Simulation summary

half-Heusler MgPdSb in F-43m (gap: HSE06, wavelength: 365, period: 100, width: 30, height: 200) was studied in r²SCAN, with independent particles, where its film refractive index at 365 nm equals 3.53 and its extinction coefficient k of the film at 365 nm equals 2.09.
Within r²SCAN, with independent particles, the Co-Zn-In compound Co6Zn5In in P2/m (gap: HSE06, wavelength: 365, period: 100, width: 30, height: 150) is found to have a film refractive index at 365 nm of 2.56 and an extinction coefficient k of the film at 365 nm of 2.44.
Within r²SCAN+rVV10, with independent particles, vanadium selenide (VSe2) in P-6m2 (gap: own, wavelength: 365, period: 100, width: 30, height: 150) is found to have a film refractive index at 365 nm of 3.77 and an extinction coefficient k of the film at 365 nm of 2.06.
the Hf-Fe-In compound Hf4Fe2In5 in Pbam (gap: HSE06, wavelength: 365, period: 100, width: 30, height: 150) was studied in r²SCAN, with independent particles, where its film refractive index at 365 nm equals 2.58 and its extinction coefficient k of the film at 365 nm equals 3.09.
Within r²SCAN+U, with independent particles, Ti3O3N2 in Cmcm (gap: own, wavelength: 365, period: 100, width: 30, height: 150) is found to have a film refractive index at 365 nm of 3.58 and an extinction coefficient k of the film at 365 nm of 1.00.
ZrFe3Ge2 in P21/m (gap: HSE06, wavelength: 365, period: 100, width: 30, height: 150) was studied in r²SCAN, with independent particles, where its film refractive index at 365 nm equals 2.62 and its extinction coefficient k of the film at 365 nm equals 2.33.